Computed values

Compound	Case	Functional	Remark	Result
atomic Cl adsorbed on Si-terminated tetragonal MoSi$_2$(112) precovered with 4.0 PF$_3$ per nm²	slab area 1.24 × 10⁻¹⁴ cm² per cell	RPBE//rev-vdW-DF2	the same calculation in rev-vdW-DF2 missed its lab check on clean surfaces; the surface itself rearranges; the layer rearranges into a lower form than its reference; an adsorbed state may be short-lived; the layer has a lower arrangement that the search missed; the search may have missed a lower arrangement of the layer	chemisorption or physisorption energy (negative if bound) -3.54 eV
MoBr$_4$ adsorbed on Si-precovered Mo(110) with 10.7 Si atoms per nm²	slab area 1.12 × 10⁻¹⁴ cm² per cell	RPBE//rev-vdW-DF2	the same calculation in rev-vdW-DF2 missed its lab check on clean surfaces	chemisorption or physisorption energy (negative if bound) -0.91 eV
amorphous Ta$_2$O$_5$ bearing 4.7 OH per nm², with adsorbed MoO$_2$Cl$_2$	undissociated, 0.79 molecules/nm²	HSE06-D3//r²SCAN+rVV10	not checked against measurements; distant slab atoms move, so it may depend on the cell's size; one small patch, and a learned potential made the glass; the surface is metastable, as it has a lower form	E$_{slab}$+ads − E$_{slab}$ − E$_{ads}$,free -1.61 eV
AlFI$_2$/NiAl(100) (Al-terminated)	-	RPBE//rev-vdW-DF2	the same calculation in rev-vdW-DF2 missed its lab check	chemisorption or physisorption energy (negative if bound) -2.05 eV; E$_f$ (vs. Al(s), HF(g), HI(g), H$_2$(g)) -5.00 eV
SiH3Cl adsorbed on bare monoclinic ZrO2(-111)	coverage 0.75 per nm², intact	RPBE-D3//r²SCAN+rVV10	not checked against measurements; at best metastable, as a reacted form is lower in r2SCAN+rVV10	E$_{slab}$+ads − E$_{slab}$ − E$_{ads}$,free -0.65 eV
CH$_3$ adsorbed on Al-terminated RuAl(100) precovered with 14.9 F per nm²	slab area 1.07 × 10⁻¹⁴ cm² per cell	rev-vdW-DF2	this method missed its lab check on clean surfaces; the surface itself rearranges	chemisorption or physisorption energy (negative if bound) -0.85 eV; ΔE$_{ads}$ relative to the clean surface (positive = weaker adsorption) 1.50 eV
SiI$_2$ on Si-terminated NbSi$_2$(10$\bar{1}$2) with 15.6 preadsorbed Si atoms per nm²	slab area 1.53 × 10⁻¹⁴ cm² per cell	RPBE//rev-vdW-DF2	the same calculation in rev-vdW-DF2 missed its lab check on clean surfaces; the surface itself rearranges; the layer rearranges into a lower form than its reference; an adsorbed state may be short-lived; the layer has a lower arrangement that the search missed; the layer is metastable	chemisorption or physisorption energy (negative if bound) -1.41 eV
Hf(NEtMe)4 adsorbed on bare bixbyite Y2O3(111)	undissociated, 0.52 molecules/nm²	HSE06-D3//r²SCAN+rVV10	not checked against measurements	E$_{slab}$+ads − E$_{slab}$ − E$_{ads}$,free -3.60 eV
pyrrole adsorbed on Si(111), with one H on each top Si atom	undissociated, 0.87 molecules/nm²	ωB97M-V//r²SCAN+rVV10	not checked against measurements	E$_{slab}$+ads − E$_{slab}$ − E$_{ads}$,free -0.39 eV
NiCp(NO) adsorbed on Ni-terminated δ-Ni2Si(100) (axes b < a < c) precovered with 2.9 N(CH3)2 per nm²	slab area 1.05 × 10⁻¹⁴ cm² per cell	RPBE//rev-vdW-DF2	the same calculation in rev-vdW-DF2 missed its lab check on clean surfaces; the layer rearranges into a higher form than its reference, and a lower one may exist; an adsorbate's ring lies on the surface, and has nearly left its metal	chemisorption or physisorption energy (negative if bound) -0.18 eV; ΔE$_{ads}$ relative to the clean surface (positive = weaker adsorption) 1.16 eV
Al(hfac)(CH3)2 adsorbed on Al/Cu-terminated θ-CuAl2(101)	hfac: hexafluoroacetylacetonate	rev-vdW-DF2	this method missed its lab check; some starts fell apart, so it may be short-lived	chemisorption or physisorption energy (negative if bound) -1.76 eV; formation energy relative to Al(s), CH$_4$(g), H$_2$O(g), HF(g) and H$_2$(g) 7.40 eV
EtSH adsorbed on AlN(10-10), with one F on each top Al and one H on each top N	undissociated, 1.08 molecules/nm²	ωB97M-V//r²SCAN+rVV10	not checked against measurements	E$_{slab}$+ads − E$_{slab}$ − E$_{ads}$,free -0.68 eV
NF3 adsorbed on amorphous HfO2 with 6.7 F per nm²	coverage 0.84 per nm², intact	r²SCAN+rVV10	not checked against measurements; one small patch, and a learned potential made the glass; the surface is metastable, as it has a lower form; at best metastable, as a reacted form is lower in r2SCAN+rVV10	E$_{slab}$+ads − E$_{slab}$ − E$_{ads}$,free -0.53 eV
BH$_3$(ad) on a Ru(10$\bar{1}$5) slab preloaded with 1.8 acac ligands per nm²	1.69 nm² cell, acac: acetylacetonate	rev-vdW-DF2	this method missed its lab check on clean surfaces	chemisorption or physisorption energy (negative if bound) -2.94 eV
octafluorocyclobutane adsorbed on fluorinated rutile SnO2(110), with 4.7 terminal F and 4.7 bridging F per nm²	undissociated, 0.78 molecules/nm²	rev-vdW-DF2//r²SCAN+rVV10	not checked against measurements; depends on the slab's thickness	E$_{slab}$+ads − E$_{slab}$ − E$_{ads}$,free -0.29 eV
adsorbed Si$_3$H$_8$ on the silicon-terminated (111) surface of NiSi$_2$ already bearing 5.2 CH$_2$CHCH$_2$ per square nanometer	slab area 1.15 × 10⁻¹⁴ cm² per cell	RPBE//rev-vdW-DF2	the same calculation in rev-vdW-DF2 missed its lab check on clean surfaces; the surface itself rearranges; the layer has a lower arrangement that the search missed; the search may have missed a lower arrangement of the layer	chemisorption or physisorption energy (negative if bound) 0.28 eV; ΔE$_{ads}$ relative to the clean surface (positive = weaker adsorption) -0.01 eV